Computed values

Formula & Space group & System & Method & Remark & Result & measured \\
\hline
Ba2CaNbO6 & #12 & uniaxial strain ∥ [100]: -3% & r²SCAN & - & a-axis length 10.09 angstrom; unit cell dimension b 6.027 angstrom; c 6.010 angstrom; mass per unit volume 5.514 g/cc; mean nearest-neighbour (NN) spacing 2.161 angstrom; min. Nb–1NN distance 1.976 angstrom & - \\
Ta2WB2 & #127 & - & r²SCAN & - & a-axis length 6.094 angstrom; c 3.275 angstrom; mass per unit volume 15.49 g/cc; mean nearest-neighbour (NN) spacing 2.231 angstrom & - \\
Cd3ZnS4 & R3m & - & r²SCAN & - & a-axis length 4.059 angstrom; c 40.17 angstrom; mass per unit volume 4.615 g/cc; mean nearest-neighbour (NN) spacing 2.463 angstrom & - \\
SbTlF6 & #148 & - & GGA-PBEsol & doubtful & a-axis length 6.357 angstrom & - \\
Rb2AcYSe4 & P2/m & - & r²SCAN & - & a-axis length 7.663 angstrom; unit cell dimension b 4.417 angstrom; c 8.369 angstrom; mass per unit volume 4.939 g/cc; mean nearest-neighbour (NN) spacing 3.090 angstrom; conventional unit cell angle β 107.7 ° & - \\
Sr2Ru2NiIrAs4 & #21 & - & r²SCAN & - & a-axis length 5.715 angstrom; unit cell dimension b 12.05 angstrom; c 5.721 angstrom; mass per unit volume 7.824 g/cc; mean nearest-neighbour (NN) spacing 2.575 angstrom; min. Ru–1NN distance 2.411 angstrom & - \\
ZrCoNiZn & #216 & uniaxial strain ∥ [111]: +0.5% & r²SCAN & - & a-axis length 6.022 angstrom; mass per unit volume 8.341 g/cc; mean nearest-neighbour (NN) spacing 2.603 angstrom; min. Zn–1NN distance 2.602 angstrom; maximum first-shell Zn–neighbour separation r_max 2.623 angstrom; average transverse strain -0.147 % & - \\
RbNaZn2As2 & #99 & - & HSE & - & a-axis length 4.240 angstrom; c 8.349 angstrom; mass per unit volume 4.304 g/cc; mean nearest-neighbour (NN) spacing 2.806 angstrom; average distance from Zn to its 4 nearest neighbors 2.607 angstrom & - \\
In3Ga5P2As6 & #160 & -0.8% biaxial strain parallel to (0001) & r²SCAN & - & a-axis length 4.051 angstrom; c 80.78 angstrom; mass per unit volume 5.227 g/cc; mean nearest-neighbour (NN) spacing 2.466 angstrom; min. In–1NN distance 2.553 angstrom; maximum first-shell In–neighbour separation r_max 2.635 angstrom & - \\
L21 TiRu2Sn & - & - & r²SCAN & - & a-axis length 6.252 angstrom; mass per unit volume 10.02 g/cc; mean nearest-neighbour (NN) spacing 2.707 angstrom & - \\
HgGa2Se2 & #166 & - & HSE & - & a-axis length 3.779 angstrom; c 36.26 angstrom; mass per unit volume 5.531 g/cc; mean nearest-neighbour (NN) spacing 2.722 angstrom & - \\
InGa4P2As3 & R3m & at 1 GPa & HSE & - & a-axis length 4.000 angstrom; c 49.07 angstrom; mass per unit volume 4.986 g/cc; mean nearest-neighbour (NN) spacing 2.413 angstrom; min. P–1NN distance 2.350 angstrom; maximum first-shell P–neighbour separation r_max 2.493 angstrom & - \\
K3PS4 & #217 & - & GGA-PBEsol & - & a-axis length 7.541 angstrom; mass per unit volume 2.142 g/cc; mean nearest-neighbour (NN) spacing 2.446 angstrom & - \\
ZnGaAlS2O2 & #5 & -1% biaxial strain parallel to (001) & HSE & - & a-axis length 6.700 angstrom; unit cell dimension b 9.209 angstrom; c 4.896 angstrom; mass per unit volume 3.740 g/cc; mean nearest-neighbour (NN) spacing 1.953 angstrom; min. Al–1NN distance 1.771 angstrom & - \\
HSbS2 & #12 & - & r²SCAN+D3(BJ) & - & a-axis length 14.58 angstrom; unit cell dimension b 3.898 angstrom; c 5.934 angstrom; mass per unit volume 3.700 g/cc; mean nearest-neighbour (NN) spacing 1.885 angstrom; conventional unit cell angle β 95.87 ° & - \\
zinc-blende HgTe & - & uniaxial strain ∥ [111]: +2% & r²SCAN & - & a-axis length 6.593 angstrom; mass per unit volume 7.608 g/cc; mean nearest-neighbour (NN) spacing 2.853 angstrom; min. Hg–1NN distance 2.853 angstrom; maximum first-shell Hg–neighbour separation r_max 2.863 angstrom; average transverse strain -0.560 % & unstrained HgTe (zinc-blende, F-43m): a = 6.461 Å; unstrained HgTe (zincblende, F-43m): density 8.12 g/cm³ (calculated from unit cell) \\